Calculations on C5H5NICl (#2) with r2SCAN+rVV10 shifted to the HSE06 gap yield a refractive index at 589 nm (at 48° from a) of 1.68, a refractive index at 589 nm (at 20° from b) of 2.00 and a refractive index at 589 nm (at 31° from c) of 2.12. Calculations on Ba2Ti3O8 (#12) with r2SCAN shifted to the HSE06 gap yield a refractive index at 589 nm (at 4° from a) of 2.04, a refractive index at 589 nm (along b) of 2.14 and a refractive index at 589 nm (nearly perpendicular to the ab plane) of 2.17. Calculations on K2SrHfH8 (#82) with r2SCAN shifted to the HSE06 gap yield a refractive index at 589 nm (across c) of 1.87 and a refractive index at 589 nm (along c) of 1.88. Calculations on PbFe2Cl8 (#12) with r2SCAN+U+rVV10 shifted to the HSE06 gap yield a refractive index at 589 nm (along b) of 1.90, a refractive index at 589 nm (at 38° from c) of 2.04 and a refractive index at 589 nm (at 24° from a) of 2.12. With r2SCAN+U shifted to the HSE06 gap, we obtain for CrTi5(PO4)6 (P1) a refractive index at 589 nm (at 36° from c) of 0.17, a refractive index at 589 nm (at 58° from a) of 1.79 and a refractive index at 589 nm (at 54° from b) of 1.80. With r2SCAN+rVV10 shifted to the HSE06 gap, we obtain for C2H8B2F6LiNO (#63) a refractive index at 589 nm (along a) of 1.41, a refractive index at 589 nm (along b) of 1.42 and a refractive index at 589 nm (along c) of 1.42. As measured, PbNb2O6 (changbaiite (trigonal), R3m) has a refractive index of 2.485 (at 589 nm, along c). As measured, PbNb2O6 (changbaiite, R3m) has a refractive index of 2.485 (at 589 nm, in the basal plane). With r2SCAN shifted to the HSE06 gap, we obtain for PbNb2O6 (#146) a refractive index at 589 nm (across c) of 2.33 and a refractive index at 589 nm (along c) of 2.40. With r2SCAN shifted to the HSE06 gap, we obtain for Li2MnZrS4 (P2/m) a refractive index at 589 nm (nearly perpendicular to the ab plane) of 2.69, a refractive index at 589 nm (along b) of 3.17 and a refractive index at 589 nm (at 9° from a) of 3.45. With r2SCAN+U shifted to the HSE06 gap, we obtain for SrFeF4 (#140) a refractive index at 589 nm (across c) of 1.52 and a refractive index at 589 nm (along c) of 1.50. With r2SCAN+rVV10 shifted to the HSE06 gap, we obtain for C14H20O3S (#5) a refractive index at 589 nm (at 28° from c) of 1.57, a refractive index at 589 nm (along b) of 1.69 and a refractive index at 589 nm (at 29° from a) of 1.75. Calculations on Na4SrAs2 (R-3m) with r2SCAN+rVV10 shifted to the HSE06 gap yield a refractive index at 589 nm (across c) of 3.21 and a refractive index at 589 nm (along c) of 3.29. With r2SCAN+rVV10 shifted to the HSE06 gap, we obtain for GaNb4Te6Se2 (#44) a refractive index at 589 nm (along a) of 3.35, a refractive index at 589 nm (along b) of 3.22 and a refractive index at 589 nm (along c) of 3.50.